{"formula": "pristine Ru(0001)", "case": "reaction MoO2Cl2 → MoO2Cl* + Cl* at a full inhibitor layer of acetic acid (bound by AcOH → C2H3O2* + ½ H2; 7.6 per nm²), less one molecule per cell,, 10 Pa gas pressure, 1.57 nm² cell", "xc": "transition-state theory on r²SCAN+rVV10", "remark": "not checked against measurements; from a constrained structure, not a true saddle; the adsorbed precursor is ionized, so this holds only at about one per cell; the top may be a constrained point on the way into the layer; with estimated vibrations", "log10 of the prefactor of the reaction from the adsorbed state in s⁻¹ (400 °C)": 12.2, "log10 of the rate constant of the reaction from the adsorbed state in s⁻¹ (400 °C)": 10.7}
{"formula": "MoO₂Br₂* → MoOBr₂* + O* on the Mo/N-terminated β-Mo₂N(001) surface", "xc": "RPBE//rev-vdW-DF2", "remark": "it probably has a faster way to split; further bonds break past the saddle", "activation barrier from the adsorbed reactant [eV]": 1.60, "energy of the transition state relative to the gas-phase reactant [eV]": -2.02}
{"formula": "the gas-phase dissociation SnOI⁺ (rearranged) → SnO⁺ + I", "xc": "ωB97M-V//ωB97X-D3(BJ)", "remark": "not checked against measurements", "dissociation energy at 0 K [eV]": 2.61}
{"formula": "monoclinic (P21/c) HfO2 with La on 12.5% of the cation sites and Ta on 12.5% of the cation sites", "case": "stress-free, one quasi-random Hf24La4Ta4O64 cell", "xc": "r²SCAN+rVV10", "remark": "not checked against measurements", "Hill bulk modulus [GPa]": 142, "Hill shear modulus [GPa]": 87}
{"formula": "dissociation of adsorbed AlHI₂ into adsorbed AlHI and I on Cu(111)", "xc": "harmonic transition-state theory on r²SCAN+rVV10//rev-vdW-DF2", "remark": "the same calculation in rev-vdW-DF2 missed its lab check on barriers", "log10 of the forward rate constant in s⁻¹ (200 °C)": 12.0, "log10 of the forward rate constant in s⁻¹ (300 °C)": 12.1, "log10 of the forward rate constant in s⁻¹ (400 °C)": 12.1, "log10 of the reaction probability per collision from the gas (300 °C)": 0.0}
{"formula": "Sr₃Ti₂O₇ member of the Ruddlesden-Popper homologous series", "case": "(001) film clamped to the lattice of LaNiO3, space group Ccce, the ideal Ruddlesden-Popper cell's axes a ≤ b, single domain at 0 K and fixed strain", "xc": "DFT (PBEsol)", "remark": "the same calculation in r2SCAN+rVV10 missed its lab check", "permittivity between fields of ±1 MV/cm (normal to the film)": 37.3, "polarization induced by 1 MV/cm (normal to the film) [μC/cm²]": 3.21, "energy density stored at 1 MV/cm (normal to the film) [J/cm³]": 1.62}
{"formula": "tetragonal (P4mm) PbTiO₃(001) sandwiched between short-circuited Pt(001) electrodes", "case": "17 cation planes thick, ending in TiO2, fcc Pt strained to fit the film, abrupt single-domain model, with Zr in place of all the outermost cations at its top interface, at the top electrode", "xc": "PBEsol on r²SCAN+rVV10 geometries", "remark": "the same calculation in r2SCAN+rVV10 missed its lab check; a band edge is near the Fermi level in r2SCAN+rVV10, so carriers may spill into the film; includes any change in the interface's bonding", "change in the electron barrier on polarization switching (pointing away from the electrode minus toward it) [eV]": -1.15}
{"formula": "amorphous InGaZnO4 of low density (5.53 g/cm³)", "case": "O atom (bonded to 1 In, 1 Ga and 2 Zn at 1.82 to 2.47 Å), defect-free, quenched sample 1", "xc": "HSE06 on r²SCAN geometries", "remark": "such values missed their lab check; a learned potential made the glass; the sign means little, as η is near 1", "quadrupole coupling C_Q of ¹⁷O [MHz]": -2.74}